{"compound": "Ru", "space_group": "P63/mmc", "system": "exchange of a solute Cu atom with a neighboring Ru vacancy, jump distance 2.7 Å, fractional displacement (1, 1, 0)", "method": "LAK + a wind-force scattering model", "remark": "the same calculation in r2SCAN missed its lab check; the calculated sign isn't robust; its sign is often wrong in transition metals", "electron-wind coefficient K = Z*_wind ρ for current along the jump (negative for a push along the electron flow) [μΩ·cm]": 4}
{"compound": "PtSi", "space_group": "Pnma", "system": "hop of a host Pt atom into an adjacent Pt vacancy, jump distance 2.87 Å, fractional displacement (-0.5, 0, 0.12)", "method": "RPBE + a wind-force scattering model", "remark": "the same calculation in r2SCAN missed its lab check; the crystal distorts easily, so it may depend on the cell; its sign is often wrong in transition metals", "electron-wind coefficient K = Z*_wind ρ for current along the jump (negative for a push along the electron flow) [μΩ·cm]": -498}
{"compound": "Ag", "space_group": "Fm-3m", "system": "jump of one host Ag atom into a neighboring Ag vacancy, 2.9 Å jump with fractional vector 0, 0.5, 0.5", "method": "LAK + a wind-force scattering model", "remark": "the same calculation in r2SCAN missed its lab check", "electron-wind coefficient K = Z*_wind ρ for current along the jump (negative for a push along the electron flow) [μΩ·cm]": -63}
{"compound": "W", "space_group": "Im-3m", "system": "exchange of a solute Ag atom with a neighboring W vacancy, jump distance 2.74 Å, fractional displacement (0.5, 0.5, 0.5)", "method": "LAK + a wind-force scattering model", "remark": "the same calculation in r2SCAN missed its lab check; its sign is often wrong in transition metals", "electron-wind coefficient K = Z*_wind ρ for current along the jump (negative for a push along the electron flow) [μΩ·cm]": -115}
{"compound": "Cu", "space_group": "Fm-3m", "system": "exchange of a solute Rh atom with a neighboring Cu vacancy, jump distance 2.53 Å, fractional displacement (0, 0.5, 0.5)", "method": "LAK + a wind-force scattering model", "remark": "the same calculation in r2SCAN missed its lab check", "electron-wind coefficient K = Z*_wind ρ for current along the jump (negative for a push along the electron flow) [μΩ·cm]": -342}
{"compound": "Ir", "space_group": "Fm-3m", "system": "exchange of a solute Ru atom with a neighboring Ir vacancy, jump distance 2.72 Å, fractional displacement (0, 0.5, 0.5)", "method": "RPBE + a wind-force scattering model", "remark": "the same calculation in r2SCAN missed its lab check; not relaxed in its magnetic state; its sign is often wrong in transition metals", "electron-wind coefficient K = Z*_wind ρ for current along the jump (negative for a push along the electron flow) [μΩ·cm]": 46}
{"compound": "MoSi2", "space_group": "I4/mmm", "system": "hop of a host Mo atom into an adjacent Mo vacancy, jump distance 3.2 Å, fractional displacement (0, -1, 0)", "method": "PBEsol + a wind-force scattering model", "remark": "the same calculation in r2SCAN missed its lab check; the scattering model may not suit this case; may be far off, as the crystal has few carriers; its sign is often wrong in transition metals", "electron-wind coefficient K = Z*_wind ρ for current along the jump (negative for a push along the electron flow) [μΩ·cm]": -2187}
{"compound": "Zr2Si", "space_group": "I4/mcm", "system": "hop of a host Si atom into an adjacent Si vacancy, jump distance 2.65 Å, fractional displacement (0, 0, -0.5)", "method": "RPBE + a wind-force scattering model", "remark": "the same calculation in r2SCAN missed its lab check; the scattering model may not suit this case; its sign is often wrong in transition metals", "electron-wind coefficient K = Z*_wind ρ for current along the jump (negative for a push along the electron flow) [μΩ·cm]": 344}
{"compound": "Mo", "space_group": "Im-3m", "system": "exchange of a solute Ag atom with a neighboring Mo vacancy, jump distance 2.73 Å, fractional displacement (0.5, 0.5, 0.5)", "method": "r2SCAN + a wind-force scattering model", "remark": "this method missed its lab check; its sign is often wrong in transition metals", "electron-wind coefficient K = Z*_wind ρ for current along the jump (negative for a push along the electron flow) [μΩ·cm]": -56}
{"compound": "Nb", "space_group": "Im-3m", "system": "exchange of a solute Ta atom with a neighboring Nb vacancy, jump distance 2.86 Å, fractional displacement (0.5, 0.5, 0.5)", "method": "r2SCAN + a wind-force scattering model", "remark": "this method missed its lab check; its sign is often wrong in transition metals", "electron-wind coefficient K = Z*_wind ρ for current along the jump (negative for a push along the electron flow) [μΩ·cm]": 103}
{"compound": "Rh", "space_group": "Fm-3m", "system": "exchange of a solute Re atom with a neighboring Rh vacancy, jump distance 2.69 Å, fractional displacement (0, 0.5, 0.5)", "method": "PBEsol + a wind-force scattering model", "remark": "the same calculation in r2SCAN missed its lab check; not relaxed in its magnetic state; its sign is often wrong in transition metals", "electron-wind coefficient K = Z*_wind ρ for current along the jump (negative for a push along the electron flow) [μΩ·cm]": 130}
{"compound": "Al", "space_group": "Fm-3m", "system": "exchange of a solute Zr atom with a neighboring Al vacancy, jump distance 2.83 Å, fractional displacement (0, 0.5, 0.5)", "method": "r2SCAN + a wind-force scattering model", "remark": "this method missed its lab check", "electron-wind coefficient K = Z*_wind ρ for current along the jump (negative for a push along the electron flow) [μΩ·cm]": -709}
{"compound": "Ta", "space_group": "Im-3m", "system": "exchange of a solute Mo atom with a neighboring Ta vacancy, jump distance 2.86 Å, fractional displacement (0.5, 0.5, 0.5)", "method": "PBEsol + a wind-force scattering model", "remark": "the same calculation in r2SCAN missed its lab check; its sign is often wrong in transition metals", "electron-wind coefficient K = Z*_wind ρ for current along the jump (negative for a push along the electron flow) [μΩ·cm]": 127}